Computed values

crystal & symmetry & case & functional & result \\
\hline
titanium silicon carbide & P6$_{3}$/mmc & vacancy-mediated Li diffusion, on the Si sublattice, in a pair with one Si vacancy & r²SCAN & Bader charge of Li (at the transition state) 0.81 e; magnetic moment of Li (at the transition state) 0 μB; relaxation volume (at the transition state) 4.3 Å³; shortest Li-Si distance (at the transition state) 2.40 Å; shortest Li-Ti distance (at the transition state) 2.52 Å \\
diamond-cubic Ge & Fd-3m & In on Ge's site next to interstitial Li, at the measured lattice, charge 0, atom: Li with 9 Ge at 2.57 to 2.87 Å and 1 In at 2.59 Å, part of the defect & r²SCAN & Bader charge of Li (ground state) 0.84 e \\